Relaxed structures from a DFT study of Sr on Hf's site next to Ta on Hf's site in HfZrO4 (Pc); polar orthorhombic phase, Hf and Zr in alternate (001) planes

They can include metastable forms, forms that only their symmetry keeps from distorting, and reference structures, such as a clean host or a free molecule. Many lattices were held, and may come from another functional. Learned potentials proposed many of the starting structures, and made any amorphous part.

A supercell with the defect (22 Hf, 96 O, 1 Sr, 1 Ta and 24 Zr atoms, charge -1), relaxed in r2SCAN:
144
Lattice="-5.2731 -10.1022 5.0861 -5.25 5.0511 -10.1482 5.2808 -5.0511 -10.1641" pbc="T T T"
Zr -0.128 -1.191 -17.764
O -1.434 -4.908 -16.458
O -1.374 0.202 -16.44
O -0.718 -2.218 -15.949
Ta -2.408 -6.213 -15.241
Hf 0.22 -3.865 -15.229
Hf -2.433 -1.164 -15.223
O -3.764 -5.284 -14.01
O -1.179 -4.861 -13.978
O -3.813 -0.192 -13.953
O -1.185 0.193 -13.944
O -1.938 -7.206 -13.528
O -4.553 -2.919 -13.404
O 0.698 -2.887 -13.43
O -1.924 -2.169 -13.416
O -4.487 -7.91 -13.058
Zr -2.771 -8.933 -12.652
Zr -0.127 -6.231 -12.701
Zr -2.761 -3.867 -12.69
Zr 2.498 -3.866 -12.688
Zr -0.132 -1.175 -12.691
Zr -2.77 1.196 -12.666
Zr -5.43 -6.237 -12.644
O 3.738 -5.015 -11.498
O -4.028 -10.303 -11.362
O -1.376 -9.926 -11.411
O -4.019 -5.246 -11.409
O 1.18 -5.233 -11.408
O -1.408 -4.869 -11.419
O -4.023 -0.203 -11.4
O -1.382 0.191 -11.403
O -0.729 -7.263 -10.913
O -3.34 -2.863 -10.864
O 1.915 -2.853 -10.876
O -5.967 -2.208 -10.877
O -0.717 -2.195 -10.88
O -5.977 -7.215 -10.803
O -3.315 2.149 -10.81
O -3.279 -7.966 -10.707
Hf -2.453 -11.27 -10.162
Hf 0.188 -8.939 -10.178
Hf -5.074 -3.883 -10.152
Hf 0.181 -3.872 -10.159
Hf -2.438 -1.171 -10.155
Hf -5.077 -8.923 -10.143
Hf 2.796 -6.252 -10.14
Hf -2.441 -6.224 -10.139
Hf -5.071 1.167 -10.131
O -3.841 -10.304 -8.865
O -1.218 -9.893 -8.912
O 1.381 -5.265 -8.896
O -3.835 -5.242 -8.887
O -6.463 -4.861 -8.879
O -1.207 -4.852 -8.893
O -3.817 -0.215 -8.875
O -6.439 0.159 -8.86
O -1.186 0.182 -8.894
O 3.92 -5 -8.78
O -1.936 -12.29 -8.409
O 0.686 -7.938 -8.356
O 3.352 -7.32 -8.374
O 0.718 -2.882 -8.352
O -7.152 -2.193 -8.358
O -1.921 -2.174 -8.352
O -4.594 -7.933 -8.302
O -7.212 -7.2 -8.308
O -1.926 -7.18 -8.305
O -4.556 -2.893 -8.341
O -4.566 2.137 -8.316
Zr -0.176 -11.266 -7.649
Zr -2.794 -8.892 -7.635
Zr 2.469 -8.932 -7.624
Zr -5.409 -6.223 -7.595
Zr -0.14 -6.227 -7.609
Zr -8.032 -3.9 -7.637
Zr -2.768 -3.87 -7.615
Zr 2.491 -3.897 -7.635
Zr -5.387 -1.2 -7.606
Zr -0.135 -1.182 -7.623
Zr -2.773 1.187 -7.62
O -9.14 -5.352 -6.406
O -4.03 -10.275 -6.322
O 1.242 -10.283 -6.328
O -1.404 -9.744 -6.348
O -4.011 -5.232 -6.329
O 1.246 -5.232 -6.331
O -6.611 -4.788 -6.312
O -1.388 -4.84 -6.33
O -4.039 -0.175 -6.324
O -1.4 0.187 -6.337
O -0.84 -12.075 -5.96
O -8.444 -2.663 -5.872
O -3.36 -7.881 -5.784
O 1.909 -7.893 -5.803
O -5.984 -7.221 -5.783
O -0.685 -7.192 -5.75
O 1.92 -2.852 -5.795
O -3.354 -2.838 -5.809
O -0.709 -2.195 -5.805
O -3.353 2.197 -5.796
O -5.932 -2.107 -5.7
Hf -2.451 -11.226 -5.106
Hf -5.085 -8.907 -5.068
Hf 0.172 -8.917 -5.096
Hf -7.722 -6.198 -5.067
Hf -2.439 -6.217 -5.078
Hf -5.068 -3.872 -5.064
Hf 0.19 -3.867 -5.07
Hf -2.434 -1.172 -5.073
Sr 0.11 -13.908 -5.041
O -3.84 -10.274 -3.797
O -1.199 -9.911 -3.819
O -3.82 -5.223 -3.816
O -6.449 -4.86 -3.803
O -1.186 -4.868 -3.805
O -3.819 -0.192 -3.801
O -1.185 0.186 -3.821
O -9.025 -5.328 -3.685
O -1.893 -12.314 -3.328
O -4.553 -7.922 -3.269
O -7.166 -7.251 -3.256
O -1.933 -7.215 -3.263
O 0.701 -2.882 -3.259
O -1.921 -2.203 -3.306
O -4.569 -2.884 -3.246
Zr -2.785 -8.912 -2.534
Zr -5.417 -6.236 -2.535
Zr -0.144 -6.244 -2.541
Zr -2.769 -3.871 -2.532
Zr -0.144 -1.172 -2.507
O -4.046 -10.284 -1.261
O -4.035 -5.251 -1.258
O -1.419 -9.911 -1.245
O -1.402 -4.874 -1.245
O -3.355 -7.906 -0.712
O -5.989 -7.242 -0.715
O -3.371 -2.87 -0.726
O -0.712 -2.217 -0.703
Hf -2.474 -11.28 0.013
Hf -5.097 -8.924 0.004
Hf -2.445 -6.236 0.01
O -3.852 -10.274 1.229
O -3.831 -5.227 1.249
O -4.562 -7.927 1.823
